First-principles data

[DFT (r2SCAN)] PdTe0.75Bi0.25 in P63/mmc, substitutionally disordered alloy: mixing energy = -12.9 meV/atom, interaction parameter = -0.137 eV per shared site, density = 9.62 g/cm³, volume above Vegard's law = 0.0 %
[r2SCAN+U] Sr2Co0.75Ca0.25WO6 in P-1, random alloy: mixing energy = 5.6 meV/atom, interaction parameter = 0.298 eV per shared site, density = 6.59 g/cm³, volume above Vegard's law = 0.0 %
[DFT (r2SCAN)] Mo3Ge0.5Ga0.5 in Pm-3n, random alloy: mixing energy = -4.9 meV/atom, interaction parameter = -0.078 eV per shared site, density = 9.91 g/cm³, volume above Vegard's law = 0.0 %
[r2SCAN+rVV10] Cd0.875V0.125S in P63mc, substitutionally disordered alloy: mixing energy = 21.4 meV/atom, interaction parameter = 0.391 eV per shared site, net spin moment = 0.19 μB/atom, density = 4.63 g/cm³, volume above Vegard's law = 0.5 %